r2SCAN meta-GGA run on GaVTi2 (P42/mmc, No. 131) finished: volume = 15.5 A^3/atom
r2SCAN meta-GGA run on Co2IrSi (F-43m) finished: absolute value of the spin moment μ_S at the Ir site (SOC included) = 0.26 μ_B, total spin moment (SOC included) = 3.24 μB per formula unit
r2SCAN meta-GGA run on La2Mg4RhAg (Amm2) finished: La 5d projected DOS at the Fermi level (states/eV per La atom) = 1.00, La 4f projected DOS at the Fermi level (states/eV per La atom) = 0.087, Rh 4d projected DOS at the Fermi level (states/eV per Rh atom) = 0.30, Ag 4d projected DOS at the Fermi level (states/eV per Ag atom) = 0.029
r²SCAN + spin-orbit coupling run on ScAgNa2F6 (R3, No. 146) finished: spin-splitting energy ΔE (VB) = 23 meV, valence-band spin-splitting coefficient α = 0.12 eV Å, energy separation of the spin-split conduction bands = 0.00 meV